compound  space group  case  method  remark  result
ordered Ge1.5Si1.5N4  P-6  +3.6% biaxial strain in the (0001) plane  PBE0@PBE  -  calculated VBM–CBM gap 4.2 eV
AlCu  P4/mmm  on the lattice of TiAl  PBE+rVV10L  -  lowest q = 0 optical phonon frequency ν_opt (minus sign if imaginary) 110.2 cm^-1
B2 PdAl  Pm-3m  at 20 GPa  DFT (PBEsol)  without LO-TO splitting  highest-frequency Γ mode without LO–TO splitting 298 cm^-1
Ge2Ga2Se5  P-3m1  -  rev-vdW-DF2  -  atomic volume 22 Å3/atom